Calculated properties

compound & space group & system & method & result \\
\hline
SrCu9Zn4 & I4/mcm & compare: mixture & DFT (LDA) & V0 (LDA) 13.46 Å³/atom; E_form calculated within the LDA -0.111 eV atom⁻¹ \\
MnPd2 & Immm, no. 71 & compare: structure & DFT (LDA) & V0 (LDA) 13.60 Å³/atom; E_form calculated within the LDA -0.066 eV atom⁻¹; maximum local magnetic moment (LDA) 3.39 μ_B \\